Calculated properties

Q: What does r²SCAN+rVV10 with PBEsol's Born charges and ε∞ give for a rutile TiO2 supercell (8 formula units) containing 1 oxygen vacancy and 2 Al substituting for Ti (lowest arrangement found, (110) film at +2% biaxial strain, space group Cm, the ideal rutile cell's axes a ≤ b, single domain at 0 K and fixed strain) (remark: this method missed its lab check; the cell is polar, so this may be a frozen ferroelectric's response; undoped rutile TiO2 comes out much too soft)?
A: The avg. static dielectric constant κ is 55.2, the out-of-plane static dielectric constant is 41.1, the total (electronic + ionic) dielectric constant along a is 43.9, the total (electronic + ionic) dielectric constant along b is 43.9 and the ε_c(0) is 77.9.

Q: What does LDA give for polar orthorhombic (Pca21) Hf0.5Zr0.5O2 with Se on 3.12% of the anion sites (stress-free, one quasi-random Hf16Zr16O62Se2 cell)?
A: The mean static dielectric constant at fixed strain is 25.0, the static k value along the long a-axis at fixed strain is 21.8, the static dielectric tensor component ε_22 at constant strain is 25.9 and the ε_cc(0) at fixed strain, c being the polar axis is 27.3.

Task: estimate the r²SCAN+rVV10 result for t-ZrO2:Zn (P42/nmc) with 3.12% Zn on the cation sublattice and 1.56% charge-compensating V_O on the O sublattice (clamped to the polar phase's (111) plane at +2% biaxial strain, in its own lowest orientation, one quasi-random Zr31ZnO63 cell) (remark: this method missed its lab check; the tetragonal cell is distorted, and is tetragonal only on average).
Answer: mean static dielectric constant at fixed strain 35.5, static κ normal to the film at fixed strain, fourfold axis about 55° off the film normal 30.0, smallest principal static relative permittivity, strain-clamped 20.2, second-largest principal static permittivity at constant strain 38.9 and ε_max^S (static, largest principal value) 47.3

Q: What does r²SCAN+rVV10 with PBEsol's Born charges and ε∞ give for the anatase polymorph of TiO2 with 1 Mg and 1 W incorporated substitutionally at Ti sites for every 8 formula units (lowest arrangement found, stress-free, space group P-42m, the ideal anatase cell's axes a ≤ b, single domain at 0 K and fixed strain) (remark: this method missed its lab check)?
A: The avg. static dielectric constant κ is 39.1, the total (electronic + ionic) dielectric constant along a is 47.4, the total (electronic + ionic) dielectric constant along b is 47.4 and the ε_c(0) is 22.6.

Task: estimate the LDA result for a rutile TiO2 supercell (8 formula units) containing 2 interstitial Li plus 2 Al substituting for Ti (lowest arrangement found, stress-free, space group C2, the ideal rutile cell's axes a ≤ b, single domain at 0 K and fixed strain) (remark: the same calculation in r2SCAN+rVV10 missed its lab check; undoped rutile TiO2 comes out much too soft).
Answer: avg. static dielectric constant κ 41.9, total (electronic + ionic) dielectric constant along a 31.8, total (electronic + ionic) dielectric constant along b 32.9 and ε_c(0) 61.1

Task: estimate the r²SCAN result for P21/c-phase ZrO2 with 12.5% of cation sites Y, 6.25% of cation sites Ge and 3.12% of O sites vacant to compensate charge (stress-free, one quasi-random Zr26Y4Ge2O62 cell).
Answer: mean static dielectric constant at fixed strain 19.2, smallest principal static relative permittivity, strain-clamped 16.8, second-largest principal static permittivity at constant strain 19.6 and ε_max^S (static, largest principal value) 21.2

Task: estimate the r²SCAN result for monoclinic (P21/c) HfO2 with Al on 6.25% of the cation sites and compensating vacancies on 1.56% of the O sites (stress-free, one quasi-random Hf30Al2O63 cell).
Answer: mean static dielectric constant at fixed strain 17.3, smallest principal static relative permittivity, strain-clamped 14.6, second-largest principal static permittivity at constant strain 17.7 and ε_max^S (static, largest principal value) 19.5

Q: What does GGA-PBEsol give for polar orthorhombic (Pca21) HfO2 with Eu on 12.5% of the cation sites and compensating vacancies on 3.12% of the O sites (stress-free, one quasi-random Hf28Eu4O62 cell)?
A: The mean static dielectric constant at fixed strain is 23.8, the static k value along the long a-axis at fixed strain is 20.7, the static dielectric tensor component ε_22 at constant strain is 24.3 and the ε_cc(0) at fixed strain, c being the polar axis is 26.2.

Task: estimate the GGA-PBEsol result for Hf-substituted perovskite SrTiO3 (4 Hf on Ti sites per 8 formula units) (one quasi-random cell, stress-free, space group Cc, pseudocubic axes a ≤ b ≤ c, single domain at 0 K and fixed strain) (remark: the same calculation in r2SCAN+rVV10 missed its lab check; the cell is polar, so this may be a frozen ferroelectric's response; omits the quantum motion that keeps real SrTiO3 non-polar).
Answer: avg. static dielectric constant κ 59.8, total (electronic + ionic) dielectric constant along a 66.3, total (electronic + ionic) dielectric constant along b 56.5 and ε_c(0) 56.5

Q: What does LDA give for perovskite SrTiO3 with 3 Ba for Sr in 8 formula units (one quasi-random cell, stress-free, space group Cm, pseudocubic axes a ≤ b ≤ c, single domain at 0 K and fixed strain) (remark: the same calculation in r2SCAN+rVV10 missed its lab check; functionals disagree over twofold along one direction; the cell is polar, so this may be a frozen ferroelectric's response; omits the quantum motion that keeps real SrTiO3 non-polar)?
A: The avg. static dielectric constant κ is 308, the total (electronic + ionic) dielectric constant along a is 351, the total (electronic + ionic) dielectric constant along b is 286 and the ε_c(0) is 286.

Q: What does r²SCAN give for lanthanum and niobium co-doped HfO2, monoclinic P21/c polymorph, 6.25% and 6.25% of cation sites respectively (clamped to the polar phase's (001) plane at -2% biaxial strain, in its own lowest orientation, one quasi-random Hf28La2Nb2O64 cell) (remark: not checked against measurements)?
A: The mean static dielectric constant at fixed strain is 19.3, the static permittivity normal to the film at fixed strain, with its long axis along the film's normal and its twofold axis in the film's plane is 16.0, the direction-averaged optical permittivity is 4.68, the smallest principal static relative permittivity, strain-clamped is 15.6, the second-largest principal static permittivity at constant strain is 20.1 and the ε_max^S (static, largest principal value) is 22.1.

Q: What does LDA give for tetragonal (P42/nmc) ZrO2 with Ga on 3.12% of the cation sites, Sc on 3.12% of the cation sites and compensating vacancies on 1.56% of the O sites (stress-free, one quasi-random Zr30GaScO63 cell) (remark: the same calculation in r2SCAN+rVV10 missed its lab check)?
A: The mean static dielectric constant at fixed strain is 35.7, the smallest principal static relative permittivity, strain-clamped is 22.9, the second-largest principal static permittivity at constant strain is 40.2 and the ε_max^S (static, largest principal value) is 44.0.

Task: estimate the r²SCAN result for scandium-doped Hf0.5Zr0.5O2 in the polar Pca2_1 phase, Sc on 12.5% of cation sites with compensating V_O on 3.12% of O sites ((001) film at 0% biaxial strain, one quasi-random Hf14Zr14Sc4O62 cell) (remark: not checked against measurements).
Answer: mean static dielectric constant at fixed strain 26.6, out-of-plane static dielectric constant at fixed strain 34.2, direction-averaged optical permittivity 4.78, static k value along the long a-axis at fixed strain 20.4, static dielectric tensor component ε_22 at constant strain 25.3 and ε_cc(0) at fixed strain, c being the polar axis 34.2

Q: What does HSE give for tin-doped ZrO2 in the polar Pca2_1 phase, Sn on 3.12% of cation sites (stress-free, one quasi-random Zr31SnO64 cell)?
A: The mean static dielectric constant at fixed strain is 24.8, the static k value along the long a-axis at fixed strain is 20.6, the static dielectric tensor component ε_22 at constant strain is 26.7 and the ε_cc(0) at fixed strain, c being the polar axis is 27.1.

Task: estimate the LDA result for Ca-substituted perovskite SrTiO3 (4 Ca on Sr sites per 8 formula units) (one quasi-random cell, (001) film at +3% biaxial strain, space group Pm, pseudocubic axes a ≤ b, single domain at 0 K and fixed strain) (remark: the same calculation in r2SCAN+rVV10 missed its lab check; the perovskite cell's tilts and polarity may come from its cation order; for one orientation of the dopants; the cell is polar, so this may be a frozen ferroelectric's response; omits the quantum motion that keeps real SrTiO3 non-polar).
Answer: avg. static dielectric constant κ 45.0, out-of-plane static dielectric constant 45.7, total (electronic + ionic) dielectric constant along a 30.0, total (electronic + ionic) dielectric constant along b 59.3 and ε_c(0) 45.7

Q: What does r²SCAN give for the noncentrosymmetric orthorhombic Pca2₁ polymorph of ZrO2 ((011) film at 0% biaxial strain) (remark: not checked against measurements)?
A: The mean static dielectric constant at fixed strain is 25.8, the out-of-plane static dielectric constant at fixed strain is 27.8, the direction-averaged optical permittivity is 5.04, the static k value along the long a-axis at fixed strain is 21.9, the static dielectric tensor component ε_22 at constant strain is 28.0 and the ε_cc(0) at fixed strain, c being the polar axis is 27.6.